ZnMgC (P4/nmm) ((1+1) SL) was studied in hybrid DFT (HSE06), where its density equals 4.595 g/cm³, its mean distance to the nearest neighbour equals 2.283 Å, its lattice constant a equals 3.740 Å, its lattice constant c equals 5.253 Å, its mean distance from Mg to its 4 nearest neighbours equals 2.279 Å and its mean distance from Zn to its 4 nearest neighbours equals 2.292 Å. Within hybrid DFT (HSE06), GaPO4 (I-4) is found to have a density of 2.952 g/cm³, a mean distance to the nearest neighbour of 1.575 Å, a lattice constant a of 4.987 Å, a lattice constant c of 7.451 Å and a mean distance from P to its 4 nearest neighbours of 1.526 Å. When GaPO4 (α-quartz homeotype, P3121) is measured, the density is 3.57 g/cm³ (single crystal, 298 K). CuNiLaNaAs<sub>2</sub> (P-6m2) ((2+2) SL) was studied in DFT (r2SCAN), where its density equals 5.913 g/cm³, its mean distance to the nearest neighbour equals 2.602 Å, its lattice constant a equals 4.096 Å, its lattice constant c equals 16.78 Å, its mean distance from Na to its 12 nearest neighbours equals 3.150 Å and its mean distance from La to its 12 nearest neighbours equals 3.174 Å. AuAgKFrTe<sub>2</sub> (P-3m1) ((2+2) SL) was studied in DFT (r2SCAN), where its density equals 6.504 g/cm³, its mean distance to the nearest neighbour equals 3.114 Å, its lattice constant a equals 4.776 Å, its lattice constant c equals 21.25 Å, its mean distance from Ag to its 3 nearest neighbours equals 2.757 Å and its mean distance from Au to its 3 nearest neighbours equals 2.757 Å. V6AlGa (P-4m2) (2 + 2 superlattice) was studied in DFT (PBEsol), where its density equals 6.228 g/cm³, its mean distance to the nearest neighbour equals 2.419 Å, its lattice constant a equals 4.773 Å, its lattice constant c equals 9.419 Å, its mean distance from Al to its 12 nearest neighbours equals 2.655 Å and its mean distance from Ga to its 12 nearest neighbours equals 2.658 Å. Within DFT (PBEsol), AuCuNi<sub>4</sub> (P-3m1) ((2+2) SL) is found to have a density of 11.49 g/cm³, a mean distance to the nearest neighbour of 2.455 Å, a lattice constant a of 2.596 Å, a lattice constant c of 24.52 Å, a mean distance from Cu to its 12 nearest neighbours of 2.540 Å and a mean distance from Au to its 12 nearest neighbours of 2.653 Å. Within DFT (r2SCAN), In<sub>2</sub>CuAsS<sub>2</sub> (I-4m2) is found to have a density of 5.080 g/cm³, a mean distance to the nearest neighbour of 2.446 Å, a lattice constant a of 4.102 Å, a lattice constant c of 16.79 Å and a mean distance from Cu to its 4 nearest neighbours of 2.345 Å. Sn<sub>2</sub>Pu (P6/mmm) was studied in DFT (PBEsol), where its density equals 10.75 g/cm³, its mean distance to the nearest neighbour equals 3.059 Å, its lattice constant a equals 5.234 Å, its lattice constant c equals 3.134 Å and its mean distance from Sn to its 3 nearest neighbours equals 3.022 Å. Within DFT (r2SCAN), GaInCd<sub>2</sub>Ag<sub>2</sub> (Pm) is found to have a density of 8.666 g/cm³, a mean distance to the nearest neighbour of 2.851 Å, a lattice constant a of 5.536 Å, a lattice constant b of 3.078 Å, a lattice constant c of 7.049 Å and a β of the conventional cell of 94.09 °. Ru<sub>2</sub>PtNiBa<sub>2</sub>Ge<sub>4</sub> (P-4m2) ((2+2) SL) was studied in DFT (r2SCAN), where its density equals 7.976 g/cm³, its mean distance to the nearest neighbour equals 2.629 Å, its lattice constant a equals 4.138 Å, its lattice constant c equals 24.83 Å, its mean distance from Ni to its 4 nearest neighbours equals 2.400 Å and its mean distance from Pt to its 4 nearest neighbours equals 2.451 Å. ZrTaSiGe3 (Pmm2) (2 + 2 superlattice) was studied in DFT (r2SCAN), where its density equals 8.586 g/cm³, its mean distance to the nearest neighbour equals 2.754 Å, its lattice constant a equals 4.757 Å, its lattice constant b equals 4.759 Å, its lattice constant c equals 17.71 Å and its mean distance from Ta to its 10 nearest neighbours equals 2.758 Å. Within DFT (r2SCAN), RhNiTa<sub>2</sub> (P2/m) ((4+4) SL) is found to have a density of 14.54 g/cm³, a mean distance to the nearest neighbour of 2.667 Å, a lattice constant a of 4.760 Å, a lattice constant b of 2.792 Å, a lattice constant c of 17.99 Å and a β of the conventional cell of 90.04 °.